Calculated properties

Crystal  Method  Remark  Work of separation [J/m²]
Σ11 (113)[1-10] symmetric tilt grain boundary in fluorite CoSi2  r²SCAN  not checked against measurements; may include another fault beside the boundary; a lower structure may exist  3.26